Simulation summary

the aqueous cleavage of the Si-O bond of Si(OSiH3)2(SiH3)-OSiH3 (a cluster model of silicon's native oxide) by OH⁻ (with 3 extra explicit water molecules and 1 M etchant, via an associative route) was studied in ωB97M-V/C-PCM//B3LYP-D4 (remark: this method missed its lab check), where its ΔG of the reactant complex vs. separated reactants (25 °C) equals 46.8 kJ/mol, its Gibbs energy of activation Δ‡G for TS1 measured from the isolated reactants (formation of the Si-O bond, 25 °C) equals 40.5 kJ/mol, its ΔGIM relative to the sum of the isolated reactants (adduct intermediate, T = 25 °C) equals -3.2 kJ/mol, its Gibbs energy at 25 °C of the second transition state, where the silicon–oxygen bond breaks, referenced to infinitely separated reactants equals 21.3 kJ/mol and its Gibbs free energy of the product complex relative to the separated reactants at 25 °C equals -11.7 kJ/mol.
the 180° domain wall on (010) in polar orthorhombic (Pca21) HfO2 (with the tetragonal pattern reversed and the polar layers in register, which is locally Pbca, strained across the polar axis by +1.5% along a and 0% along b) was studied in r2SCAN+rVV10, where its average bond length of Hf in the domain interior equals 2.151 Å, its average length of the bonds formed by Hf at the domain boundary equals 2.149 Å and its mean hafnium bond length at the transition state of the moving domain wall equals 2.179 Å.
One N2 molecule in hydrogenated a-SiCN containing 39 atom % H (Si36N22C28H54 supercell) (at the migration bottleneck of one glass model, centred 1.94 Å from the nearest atom before gas insertion, tightest contact 2.20 Å from guest N to host H) was studied in transition-state theory on r2SCAN+rVV10 (remark: not checked against measurements; the glass is a bond-switching model; a lower path may be missing; uncertain by an order of magnitude or more; a real film may be far more permeable), where its decimal logarithm of the permeability P (mol m⁻¹ s⁻¹ Pa⁻¹) of that simulation cell in the dilute-gas limit at 25 °C equals -24.2, its decimal logarithm of the permeability P (mol m⁻¹ s⁻¹ Pa⁻¹) of that simulation cell in the dilute-gas limit at 200 °C equals -20.7 and its decimal logarithm of the permeability P (mol m⁻¹ s⁻¹ Pa⁻¹) of that simulation cell in the dilute-gas limit at 400 °C equals -18.9.
Within r2SCAN ΔSCF on r2SCAN+rVV10 geometries, a C atom (in C2H5Zn; bonded to 3 H and C) of the adsorbed product of the step ZnEt2 → ZnEt* + Et* on Ru(0001) with a quarter monolayer of atomic oxygen adsorbed at hcp hollows in a (2×2) arrangement (adsorption density 0.99 nm⁻²) (remark: not checked against measurements; the product may have lower forms; the hole is probably overscreened in this small cell) is found to have a ΔBE (C 1s, adsorbate-free surface WF added) vs. C bonded to 3 H and C in DEZn gas of -0.90 eV and a final-state (screening) part of the C 1s shift (relative to C bonded to 3 H and C in gaseous ZnEt2, after adding the adsorbate-free surface's work function) of -1.59 eV.
Within ωB97M-V/SMD//B3LYP-D4, the aqueous cleavage of the Si-F bond of Si(OSiH3)2(OH)-F (a cluster model of fluorinated SiO2) by water (associative mechanism, in pure water, 3 extra water molecules treated explicitly) (remark: this method missed its lab check) is found to have a ΔG of the reactant complex vs. separated reactants (25 °C) of 15.0 kJ/mol, a Gibbs energy of activation Δ‡G for TS1 measured from the isolated reactants (formation of the Si-O bond, 25 °C) of 37.8 kJ/mol, a relative Gibbs energy of intermediate 1 (adduct, 25 °C, separated reactants = 0) of 31.1 kJ/mol, a ΔG‡ of TS2 (3 H transfers) measured from the separated reactants at 25 °C of 58.1 kJ/mol, a Gibbs energy ΔG of the 2nd intermediate (addition complex) relative to the infinitely separated reactants at 25 °C of 53.1 kJ/mol and a TS3 free energy relative to infinitely separated reactants (Si–F scission with 2 H transfers, T = 25 °C) of 64.7 kJ/mol.
Al substituting for Ga, with H added, near the a-HfO2/a-InGa3Zn2O8 interface (1.1 Å deep in a-InGa3Zn2O8, measured from interface 1) was studied in HSE (remark: one site in one model; not checked against measurements), where its reaction energy for defect passivation using H2 molecules as source or sink of atoms, Fermi level at the middle of the amorphous InGa3Zn2O8 band gap (exothermic negative) equals -2.16 eV.
A surface Ru atom (bonded to 6 Al and 4 Ru, and to S of the adsorbate; 0.1 Å above the adsorbate-free surface's top heavy atom) beside reacted BuSH (split into C4H9S (on Ru) and H (on Ru)) on clean (110)-oriented RuAl surface (adsorption density 1.00 nm⁻²) was studied in PBEsol ΔSCF on r2SCAN+rVV10 geometries (remark: its lab check passed, but had no case like this; other products may be lower), where its Ru 3d5/2 binding energy shift relative to the substrate peak equals 0.29 eV.
dysprosium-doped wurtzite GaN (8.33% of cation sites) (zero pressure, one Ga44Dy4N48 SQS) was studied in GGA-PBEsol (remark: not checked against measurements), where its open-circuit longitudinal sound velocity along the c axis equals 7.13 km/s.